the gas-phase ligand exchange Mo(CH2CHCH2)Cp(CO)2 + Al(C2H5)3 → Mo(C2H5)Cp(CO)2 + Al(CH2CHCH2)(C2H5)2 was studied in ωB97M-V//ωB97X-D3(BJ) (remark: not checked against measurements), where its Δ$_r$H(298 K) equals 83.6 kJ mol⁻¹, its ΔG of reaction at 100 °C and 1 bar equals 81.1 kJ mol⁻¹, its ΔG of reaction at 200 °C and 1 bar equals 79.6 kJ mol⁻¹, its ΔG of reaction at 300 °C and 1 bar equals 77.9 kJ mol⁻¹ and its ΔG of reaction at 400 °C and 1 bar equals 76.1 kJ mol⁻¹.

The complex formed by Ca incorporated on the Y sublattice and Ge incorporated on the Y sublattice (Ca$_\text{Y}$–Ge$_\text{Y}$) in cubic Y$_2$O$_3$ (Ia-3) (lowest-energy structure taken separately for each charge) was studied in r2SCAN (remark: one charge would lose its carrier to a band; not checked against measurements), where its double donor level (+/2+) above E$_v$ equals -0.12 eV, its linear pressure coefficient of ε(+2/+1) − E$_{VBM}$ equals -17 meV/GPa and its pressure dependence of the (+2/+1) level depth below E$_C$, d(E$_C$ − E$_T$)/dP equals 45 meV/GPa.

Within RPBE on rescaled rev-vdW-DF2 geometries, a layer of atomic N on the ferromagnetic Ni(111) surface (4.2 nitrogen atoms per square nanometer) (remark: the same calculation in rev-vdW-DF2 missed its lab check on pure metals) is found to have an E$_{ads}$ per N atom vs. gas-phase NH$_3$ − (3/2) H$_2$, negative when exothermic of 0.97 eV.

Within r2SCAN, Cd substituting for Si at an undissociated screw dislocation in Si (Fd-3m) (Burgers vector 1/2⟨110⟩, line along ⟨110⟩, core structure: glide set, reconstructed with a double period, one defect per 15.4 Å of line) (remark: this method missed its lab check) is found to have a binding energy to the dislocation (positive = attractive) for a mid-gap Fermi level, charge state 0 at the core and -1 in the bulk of 1.30 eV, an E$_b$ to the dislocation (q = 0, E$_b$ > 0 attractive) of 1.38 eV and an E$_b$ to the dislocation (q = -1, E$_b$ > 0 attractive) of 1.13 eV.

Within r2SCAN, a Ga atom (neighbours O at 1.82, 1.85, 1.88 and 1.88 Å; nearest metal Zn at 2.81 Å) in amorphous InGaZnO_x (In/Ga/Zn molar ratio 1/4/1) (pristine structure from quench run 6) (remark: not checked against measurements; a learned potential made the glass) is found to have a Ga 1s XPS binding energy shift (initial-state approximation) referenced to the mean of all Ga sites in the defect-free film of -0.12 eV.

Within HSE06, Si incorporated on the Te sublattice (Si$_\text{Te}$) in tellurobismuthite (Bi$_2$Te$_3$) (6c site, 3 Bi and 2 Te neighbors at an average distance of 3.36 Å) (remark: spin-orbit coupling matters here, and is left out; this method missed its lab check) is found to have a transition level (0/4+) above E$_v$ of 0.35 eV, a transition level (0/4+) below E$_c$ of 0.51 eV, a transition level (2−/0) above E$_v$ of 0.43 eV and a transition level (2−/0) below E$_c$ of 0.43 eV.

The complex formed by La incorporated on the Hf sublattice and the Cu interstitial (La$_\text{Hf}$–Cu$_\text{i}$) in monoclinic HfO$_2$ (P2$_1$/c) (total spin moment of 0 μB in the 0 charge state and 1 μB in the -1 charge state, with a metastable structure in the 0 charge state) was studied in DD-r2SCAN (remark: one charge is never the lowest (negative U)), where its acceptor level (−/0) above E$_v$ equals 5.69 eV and its acceptor level (−/0) below E$_c$ equals 0.89 eV.

Within LAK on r2SCAN geometries, an O atom (bonded to 1 Ga and 3 Zn at 1.86 to 2.09 Å) in a-GaZnO (Ga:Zn = 1:2) (pristine structure from quench run 4) (remark: such values missed their lab check; a learned potential made the glass) is found to have a ¹⁷O quadrupole coupling C_Q (eQV_zz/h) of -2.67 MHz.

Within rev-vdW-DF2, SiH3CH3 adsorbed on Si-terminated MnP-type RhSi(011) (axes b < a < c) precovered with 8.8 CH3 per nm² (1.58 nm² surface supercell) (remark: this method missed its lab check on clean surfaces; the layer rearranges into a lower form than its reference; the search may have missed a lower arrangement of the layer; it binds differently on the clean surface) is found to have an adsorption energy relative to that on the clean surface (positive = destabilized) of 0.26 eV.

The band of the O-H stretch of OH bonded to Ru and Si (one mode per cell) at the reacting site before the step O-Ru(C5H5)* + H2O → O-Ru(OH)* + CpH (earlier: RuCp2 binds at O-H and loses Cp as CpH) on OH-terminated α-cristobalite SiO$_2$(101) with 4.9 single Si-OH groups per nm² (1.6 nm² supercell) was studied in rev-vdW-DF2 (remark: such values missed their lab check in r2SCAN+rVV10), where its ω$_{harm}$ equals 3664 cm^-1.

The Ag interstitial (Ag$_\text{i}$) in α-AlF$_3$ (R-3c) was studied in HSE06 (remark: the guest may have taken a host atom's site), where its nearest-neighbour distance d$_{NN}$ of Ag (neighbour: F), charge -1 equals 2.36 Å.

an individual Co adatom on the (2×1) reconstruction of Ge(100) with all dimer atoms singly H-terminated (adsorbate–surface reactions permitted) was studied in PBEsol (remark: the same calculation in r2SCAN+rVV10 missed its lab check; an atom lies within the surface; it reacts with the surface, and a lower structure may well be missing), where its single-atom adsorption strength relative to the gas-phase atom (higher = more strongly bound) equals 3.71 eV.

Within LDA on r2SCAN+rVV10 geometries, Sc impurity replacing Zr at the 180° DW on (010) in the polar o-phase (Pca2_1) of ZrO$_2$ (locally Pbca wall with tetragonal-mode reversal but no polar-layer shift, one q = -1 defect per 54 Å² of wall, located at (0, 0, 0) in the non-polar parent cell) (remark: not checked against measurements; uncorrected for its images' field, which can attract the wall) is found to have a defect–domain-wall binding energy (positive = attractive) of 0.014 eV and an unsigned energy difference of the defect between the two domains of 0.001 eV.

Within transition-state theory on r2SCAN+rVV10, one Kr atom in amorphous Y2Si2O7 (at one cell's bottleneck, in a ring of 4 Y, 1 Si and 5 O atoms, centred 1.51 Å from the nearest atom of the undisturbed glass, closest contact Kr to O 2.53 Å) (remark: not checked against measurements; a learned potential made the glass; bonds of the glass change; counted from a lower form of the glass; a lower path may be missing; uncertain by an order of magnitude or more; a real film may be far more permeable) is found to have a base-10 logarithm of the gas permeability of that cell in mol/(m·s·Pa) at 25 °C in the dilute limit of -93.3, a base-10 logarithm of the gas permeability of that cell in mol/(m·s·Pa) at 200 °C in the dilute limit of -64.2, a base-10 logarithm of the gas permeability of that cell in mol/(m·s·Pa) at 400 °C in the dilute limit of -49.4 and a base-10 logarithm of the gas permeability of that cell in mol/(m·s·Pa) at 900 °C in the dilute limit of -34.5.

Re on W's site in 2H-WSe2 (P63/mmc) (net spin 0 μB at charge +1 and 1 μB at charge 0) was studied in HSE06 (remark: probably too deep), where its donor level (0/+) above E$_v$ equals 1.07 eV and its donor level (0/+) below E$_c$ equals 0.36 eV.

gaseous Si(SiCl3)Cl (name: chloro(trichlorosilyl)silicon) was studied in G0W0@ωB97X-D3(BJ)//ωB97X-D3(BJ), where its binding energy of occupied level 1, counted from the highest, with levels of like energy grouped equals 9.2 eV, its binding energy of occupied level 2, counted from the highest, with levels of like energy grouped equals 11.9 eV, its binding energy of occupied level 3, counted from the highest, with levels of like energy grouped equals 12.2 eV, its binding energy of occupied level 4, counted from the highest, with levels of like energy grouped equals 12.8 eV, its binding energy of occupied level 5, counted from the highest, with levels of like energy grouped equals 13.1 eV and its binding energy of occupied level 6, counted from the highest, with levels of like energy grouped equals 14.1 eV.